We ran PBEsol on PbSnS<sub>3</sub> in C2/m and found that its lowest zone-center optical phonon frequency (negative if imaginary) is -46.54 cm-1. We ran LDA on TiIrRhPt in Pmmm (-1.5% [100] uniaxial strain) and found that its density of states N(E) averaged over approximately E<sub>F</sub> ± 0.2 eV is 0.486 states/eV per atom and its avg. Fermi velocity v<sub>F</sub> is 5.397 10⁵ m/s. When In<sub>3</sub>PS<sub>3</sub> in Cm is calculated with PBEsol, the ΔE<sub>f</sub> is -0.4 eV per atom. When FeCoSi<sub>2</sub> in P4/mmm is calculated with r2SCAN, the lowest zone-center optical phonon frequency (negative if imaginary) is 184.4 cm-1.